First-principles data

Formula; Symmetry; Method; Remark; Result
LaLuSbTe; R3m; MACE-MPA-0 (machine-learned potential); -; "GH 27.22 GPa; modulus of elasticity (Hill average) 70.19 GPa; C11 91.18 GPa; C12 32.79 GPa; C13 44.41 GPa; C33 74.34 GPa"
tetragonal CdPb₃Te₄; P4/mmm, #123; DFT (LDA); doubtful: it includes the strain energy of another functional's geometry; enthalpy of formation -0.3 eV per atom
trigonal ordered AlTlS₀.₅Se₁.₅; P3m1, #156; PET-OMAD-S (machine-learned potential); -; enthalpy of formation -0.7 eV per atom
WAlO4; C2/m; hybrid DFT (HSE06); -; theoretical bandgap energy 2.4 eV